First-principles data

According to PBE+D3(BJ), W₃VS₇Se (P3m1) ((0001) plane strained biaxially by +1%) has a net moment of 0.06 μB/atom.
At the r²SCAN level, TiCoAl₂ intermetallic (P3m1) shows a net moment of 0.23 μB/atom.